r²SCAN+rVV10 predicts that a C atom (bonded to 3 H and N; one of 2 alike) of intact adsorbed HNMe2 on clean (001)-oriented C54 TiSi<sub>2</sub> surface (adsorbed at a surface density of 0.64 × 10¹⁴ per cm²) (remark: the thin slab distorts; the surface is metastable, as it has a lower form) has a shortest bond length C-H of 1.09 Å, a longest bond length C-H of 1.10 Å, a bond length C-N of 1.48 Å and a height above the adsorbate-free surface's top heavy atom of 3.1 Å.